DFT results

transition-state theory on r2SCAN+rVV10 run on amorphous SiO2 with 4.1 OH per nm², reaction O-H* + acetone → O-(acetone·H)*, 1.45 nm² cell, gas at 10 Pa (remark: this method missed its lab check on sticking probabilities; one patch of a glass that a learned potential made; the slab has a lower form) finished: Arrhenius activation energy of the reaction from the adsorbed state (250 °C) = 1.25 eV, log10 of the prefactor of the reaction from the adsorbed state in s⁻¹ (250 °C) = 11.7, log10 of the rate constant of the reaction from the adsorbed state in s⁻¹ (250 °C) = -0.3, log10 of the reverse rate constant in s⁻¹ (250 °C) = 6.6, log10 of the forward rate per site in s⁻¹, ignoring the reverse reaction (250 °C) = -3.1